| Formula | Symmetry | Theory | Result | measured |
|---|---|---|---|---|
| tetragonal Rb4Ni3PtF12 | P4/mmm | r²SCAN+U | atomic volume 14.3 Å^3/atom | - |
| monoclinic CaYbHf2O6 | P21/m | HSE06 | computed direct band gap 2.27 eV | - |
| Cu2O | Pn-3m | the RPA on formation and cohesion (on PBEsol's orbitals) | formation energy E_f at the RPA level -0.51 eV atom⁻¹; cohesive energy in the random-phase approximation 3.46 eV atom⁻¹ | formation enthalpy -168.6 kJ/mol (cubic), cohesive energy 3.7721 eV per atom (0 K) |
| rhombohedral Li4HgP2 | R-3m | r2SCAN | formation energy from the elements -0.62 eV atom⁻¹ | - |
| delafossite AgCoO2 | R-3m | PBE | formation energy from the elements -0.77 eV atom⁻¹ | - |
| monoclinic NiAsP | P2/m | r2SCAN | formation energy from the elements -0.32 eV atom⁻¹ | - |
| hexagonal RbHg3 | P63/mmc | r2SCAN | computed Eg 0.00 eV | - |
| monoclinic NbTeBr3 | P2/c | HSE06 | computed direct band gap 1.70 eV | - |